Simulation summary

When a Mo atom (bonded to 6 C) of intact adsorbed Mo(CO)6 on pristine (001) facet of C54-type TiSi2 (at a coverage of 0.64/nm²) is calculated with RPBE ΔSCF on r2SCAN+rVV10 geometries (remark: its lab check passed, but had no case like this; the thin slab distorts; the surface is metastable, as it has a lower form; its calibration, in a metal, may not carry over; at best metastable, as a reacted form is lower; less sure for a transition metal in a compound), the Mo 3d5/2 BE (vs. EF, one-point calibration to experiment) is 227.98 eV.

When a surface Mo atom (bonded to 10 Mo, and to Ti of the adsorbate; 0.1 Å below the adsorbate-free surface's top heavy atom) beside intact adsorbed TiF4 on clean Mo(110) (at a coverage of 0.89/nm²) is calculated with r2SCAN ΔSCF on r2SCAN+rVV10 geometries (remark: its lab check passed, but had no case like this), the Mo 3d5/2 BE (vs. EF, one-point calibration to experiment) is 227.42 eV, the Mo 3d5/2 CLS relative to the substrate component is -0.48 eV, the Mo 3d5/2 XPS shift due to initial-state effects, measured from the substrate's own peak is -0.45 eV and the final-state component of the Mo 3d5/2 CLS (referenced to the substrate line) is -0.03 eV.

When a Mo atom (in Cl3MoO; bonded to O and 3 Cl, and to Pt of the surface) of the adsorbed product of the step MoOCl4 → MoOCl3* + Cl* on clean Pt(111) (at a coverage of 0.94/nm²) is calculated with r2SCAN ΔSCF on r2SCAN+rVV10 geometries (remark: its lab check passed, but had no case like this; the program warned about the relaxation's electronic state; its calibration, in a metal, may not carry over; the product may have lower forms; about the mean of a spin-split line; less sure for a transition metal in a compound), the Mo 3d5/2 BE (vs. EF, one-point calibration to experiment) is 229.37 eV.

We ran r2SCAN ΔSCF on r2SCAN+rVV10 geometries on a Mo atom (bonded to 5 Cl, and to O of the surface) of intact adsorbed MoCl5 on trimethylsilylated α-cristobalite SiO2(101) (2.4 OSiMe3/nm², 2.4 OH/nm²) (at a coverage of 0.61/nm²) (remark: its lab check passed, but had no case like this; one of several forms of this termination; its calibration, in a metal, may not carry over; less sure, as electrons probably drifted into a level that the hole pulls down; about the mean of a spin-split line; functionals disagree widely; less sure for a transition metal in a compound) and found that its EB(Mo 3d5/2) (adsorbate-free surface E_vac = 0, calibrated to one experimental line) is 237.30 eV.

We ran PBEsol ΔSCF on r2SCAN+rVV10 geometries on a Mo atom (bonded to 6 F, and to O of the surface) of intact adsorbed MoF6 on hydroxylated h-La2O3(0001) with 10.0 OH nm⁻² (at a coverage of 0.83/nm²) (remark: its lab check passed, but had no case like this; one of several forms of this termination; the surface is metastable, as it has a lower form; its calibration, in a metal, may not carry over; a bond of the surface opens; a little less sure, as it converged slowly; less sure for a transition metal in a compound) and found that its EB(Mo 3d5/2) (adsorbate-free surface E_vac = 0, calibrated to one experimental line) is 236.86 eV.